Computed values

| compound | system | method | remark | result |
|---|---|---|---|---|
| a-In-Zn-O (cation ratio In:Zn = 1:1) | O atom (bonded to 3 In and 1 Zn; 3.74 Å from the defect) at interstitial H (charge +1; as a hydroxyl; nearest metals Zn at 2.2 Å, In at 2.6 Å, In at 2.7 Å, In at 2.7 Å and In at 2.9 Å) | LAK on r2SCAN geometries | such values missed their lab check; a learned potential made the glass | ¹⁷O C_Q -2.90 MHz |
| a-Ga-Zn-O (cation ratio Ga:Zn = 1:5) | O atom (bonded to 4 Zn; 3.42 Å from the defect) at interstitial H (charge +1; as a hydroxyl; nearest metals Zn at 2.3 Å, Zn at 2.3 Å, Zn at 2.4 Å, Zn at 2.6 Å and Zn at 2.9 Å) | r2SCAN | such values missed their lab check; a learned potential made the glass | ¹⁷O C_Q 1.93 MHz; quadrupolar asymmetry parameter ηQ 0.56 |